Computed values

Compound; System; Method; Remark; Result
fluorine-functionalized amorphous HfO2 at a coverage of 6.7 F/nm²; "reaction [C2H6N]* + MoO2Cl2 → Cl* + [C2H6N]MoO2Cl at a full inhibitor layer of (dimethylamino)trimethylsilane (bound by SiMe3(NMe2) + F* → C2H6N* + SiC3H9F; 2.5 per nm²), supercell area of 1.19 nm²"; HSE06-D3(BJ)//r2SCAN+rVV10; "not checked against measurements; from a constrained structure, not a true saddle; one patch of a glass that a learned potential made; the slab has a lower form"; "transition-state energy (relative to the separated reactants) -0.16 eV; activation barrier (from the adsorbed state) 1.22 eV"
OH-terminated amorphous Al2O3 (7.2 OH nm⁻²); "reaction C6H12BO3* + H* → C6H13BO3 at a full inhibitor layer of pinacolborane (bound by HBpin + H* → BC6H12O2* + H2; 2.7 per nm²), supercell area of 1.11 nm²"; transition-state theory on HSE06-D3(BJ)//r2SCAN+rVV10; "r2SCAN+rVV10 missed its lab check on layers' densities and losses; one patch of a glass that a learned potential made; the slab has a lower form"; "Arrhenius activation energy of the forward reaction (250 °C) 0.64 eV; log10 of the rate constant of the forward reaction in s⁻¹ (250 °C) 7.0; log10 of the reverse rate constant in s⁻¹ (250 °C) 12.2; Arrhenius activation energy of desorption of the gaseous product (250 °C) 0.79 eV; log10 of the rate constant of desorption of the gaseous product in s⁻¹ (250 °C) 10.5"
bare TiN(100); "hydridodimethylaluminium adsorbed on a full inhibitor layer of butanethiol (bound by BuSH → C4H9S* + ½ H2; 5.6 per nm²), less one molecule per cell,, 1.78 nm² cell"; r2SCAN+rVV10; the reference layer relaxed to a lower form; "shortest distance from the molecule's H to the surface's Ti 1.86 Å; shortest distance from the molecule's Al to an inhibitor's S 2.31 Å; height of the precursor's Al above the undisturbed layer's top heavy atom -3.7 Å; net Bader charge of the adsorbed molecule 0.13 e"
amorphous Si3N4 with 4.3 NH2 and 4.3 NH per 100 Å² of surface; "reaction [C8H17O3P]H* + Ru(EtCp)2 → [C8H17O3P]Ru(EtCp)* + EtCpH (Ru(EtCp)2 = bis(ethylcyclopentadienyl)ruthenium) at a full inhibitor layer of octylphosphonic acid (bound by OctPO3H2 + NH2* → PC8H18O3* + NH3; 4.3 per nm²), less one molecule per cell,, lateral cell area 1.16 nm², under 10 Pa of gas"; transition-state theory on r2SCAN+rVV10; "not checked against measurements; from a constrained structure, not a true saddle; its edge-sharing tetrahedra may be unusually reactive; one patch of a glass that a learned potential made; the reference layer relaxed to a lower form; the slab has a lower form; with estimated vibrations"; "Arrhenius activation energy of the reaction from the adsorbed state (250 °C) 1.71 eV; log10 of the prefactor of the reaction from the adsorbed state in s⁻¹ (250 °C) 12.9; log10 of the rate constant of the reaction from the adsorbed state in s⁻¹ (250 °C) -3.5; log10 of the reverse rate constant in s⁻¹ (250 °C) 10.4; log10 of the forward rate per site in s⁻¹, ignoring the reverse reaction (250 °C) -12.9"
amorphous SiO2 with 4.1 OH per nm²; "tricarbonyl(trimethylenemethane)ruthenium adsorbed on a full inhibitor layer of octylphosphonic acid (bound by OctPO3H2 + OH* → PC8H18O3* + H2O; 4.1 per nm²), 1.45 nm² cell, gas at 10 Pa"; transition-state theory on ωB97M-V//r2SCAN+rVV10; "not checked against measurements; one patch of a glass that a learned potential made; the slab has a lower form; with estimated vibrations"; log10 of the equilibrium fractional coverage by the intact molecule, ignoring reactions (250 °C) -8.1
clean Ru(0001) surface; "bis(ethylcyclopentadienyl)ruthenium adsorbed on a full inhibitor layer of benzoic acid (bound by PhCOOH → C7H5O2* + ½ H2; 1.9 per nm²), less one molecule per cell,, supercell area of 1.57 nm²"; optB88-vdW//r2SCAN+rVV10; "not checked against measurements; the inhibitors move aside, over an unknown barrier"; molecular adsorption energy (negative if bound) -2.17 eV
clean Cu(111) surface; "reaction Hf(NMe2)4 → Hf(NMe2)3* + NMe2* (Hf(NMe2)4 = tetrakis(dimethylamido)hafnium) at a full inhibitor layer of isopropanol (bound by iPrOH → C3H7O* + ½ H2; 3.4 per nm²), lateral cell area 1.48 nm², under 10 Pa of gas"; transition-state theory on rev-vdW-DF2//r2SCAN+rVV10; "not checked against measurements; from a constrained structure, not a true saddle; the inhibitors move aside, over an unknown barrier; with estimated vibrations"; log10 of the rate constant of the reaction from the adsorbed state in s⁻¹ (250 °C) -12.5
hydroxylated (-111) surface of monoclinic ZrO2, with 4.5 bridging OH groups per nm²; "reaction [C4H9S]* + Zr(NMe2)4 → NMe2* + [C4H9S]Zr(NMe2)3 (Zr(NMe2)4 = tetrakis(dimethylamido)zirconium) at a full inhibitor layer of butanethiol (bound by BuSH + OH* → C4H9S* + H2O; 3.0 per nm²), lateral cell area 1.33 nm², under 10 Pa of gas"; transition-state theory on optB88-vdW//r2SCAN+rVV10; "not checked against measurements; no saddle was found; the adsorbed product is only the whole precursor, with a bridging ligand; the products lie above the transition state; with estimated vibrations"; "log10 of the net rate per site in s⁻¹, ignoring competing reactions (150 °C) -6.0; log10 of the net rate per site in s⁻¹, ignoring competing reactions (250 °C) -4.2; log10 of the net rate per site in s⁻¹, ignoring competing reactions (350 °C) -2.9"
Mo native oxide, modeled as a-MoO3 with 4.1 OH/nm²; "reaction RuCp2 → C10H9Ru* + H* (by C-H scission, and then H2O leaves to the gas, taking the surface's OH with it; RuCp2 = bis(cyclopentadienyl)ruthenium), lateral cell area 1.46 nm², under 10 Pa of gas"; transition-state theory on rev-vdW-DF2//r2SCAN+rVV10; "not checked against measurements; a structure isn't fully relaxed; one patch of a glass that a learned potential made; the path was followed in a higher electronic state; with estimated vibrations"; "Arrhenius activation energy of desorption of the gaseous product (250 °C) 1.53 eV; log10 of the rate constant of desorption of the gaseous product in s⁻¹ (250 °C) 2.4"
clean W(110) surface; "reaction Mo(cht)(CO)3 → Mo(cht)(CO)2* + CO* (Mo(cht)(CO)3 = tricarbonyl(cycloheptatriene)molybdenum) at a full inhibitor layer of ethanol (bound by EtOH → C2H5O* + ½ H2; 6.7 per nm²), supercell area of 1.48 nm²"; optB88-vdW//r2SCAN+rVV10; "not checked against measurements; a higher saddle may lie on the way; other bonds change too; the inhibitors move aside, over an unknown barrier; the top is only an upper limit; the top may be a constrained point on the way into the layer"; "transition-state energy (relative to the separated reactants) 2.53 eV; shift of the transition-state energy by the inhibitor (inhibited less uninhibited surface, each at its best site) 7.35 eV"
amorphous Si2N2O with 1.7 NH2, 3.4 OH and 3.4 NH per nm²; "reaction O-H* + Hf(NMe2)4 → O-Hf(NMe2)3* + HNMe2 (Hf(NMe2)4 = tetrakis(dimethylamido)hafnium) at a full inhibitor layer of (dimethylamino)trimethylsilane (bound by SiMe3(NMe2) + H* → SiC3H9* + C2H7N; 2.5 per nm²), 1.18 nm² cell, gas at 10 Pa"; transition-state theory on rev-vdW-DF2//r2SCAN+rVV10; "not checked against measurements; from a constrained structure, not a true saddle; its edge-sharing tetrahedra may be unusually reactive; one patch of a glass that a learned potential made; the slab has a lower form; with estimated vibrations"; log10 of the rate constant of the reaction from the adsorbed state in s⁻¹ (250 °C) -36.7
clean Mo(110) surface; "reaction MoF6 → MoF4* + F* + F* at a full inhibitor layer of butanethiol (bound by BuSH → C4H9S* + ½ H2; 5.9 per nm²), supercell area of 1.54 nm²"; optB88-vdW//r2SCAN+rVV10; "not checked against measurements; the inhibitors move aside, over an unknown barrier; the top may be a constrained point on the way into the layer"; transition-state energy (relative to the separated reactants) 0.25 eV